{"formula": "tetragonal ScZr4TaSi4", "sg": "P4/m, No. 83", "xc": "DFT (PBEsol)", "remark": "without LO-TO splitting", "ω_max(Γ) [cm⁻¹]": 419}
{"formula": "orthorhombic Ti2MoSn", "sg": "Ama2, No. 40", "xc": "DFT (PBEsol)", "remark": "without LO-TO splitting", "ω_max(Γ) [cm⁻¹]": 295}
{"formula": "rhombohedral ordered Hg0.2Cd0.8Se0.4Te0.6", "sg": "R3m, No. 160", "xc": "DFT (PBEsol)", "remark": "without LO-TO splitting", "ω_max(Γ) [cm⁻¹]": 179}
{"formula": "LaH2I", "sg": "P-3m1", "xc": "HSE06+D3", "remark": "without LO-TO splitting", "ω_max(Γ) [cm⁻¹]": 1058}
{"formula": "orthorhombic ordered Mg0.5Cd0.25Hg0.25S0.5Se0.5", "sg": "Pmm2, No. 25", "case": "(010) biaxial strain, ε = -1.5%", "xc": "DFT (PBEsol)", "remark": "without LO-TO splitting", "ω_max(Γ) [cm⁻¹]": 348}
{"formula": "Ni2AgCuIn2", "sg": "P3m1", "case": "-2% biaxial strain in the (11-20) plane", "xc": "SevenNet-l3i5 (machine-learned potential)", "remark": "without LO-TO splitting", "ω_max(Γ) [cm⁻¹]": 204}
{"formula": "monoclinic MgBe2SeS2", "sg": "Cc, No. 9", "case": "+2.4% [001] uniaxial strain", "xc": "CHGNet 0.3.0+D3(BJ) (machine-learned potential)", "remark": "without LO-TO splitting", "ω_max(Γ) [cm⁻¹]": 492}
{"formula": "rhombohedral MgGa2SnO6", "sg": "R3, No. 146", "xc": "DFT (PBEsol)", "remark": "without LO-TO splitting", "ω_max(Γ) [cm⁻¹]": 649}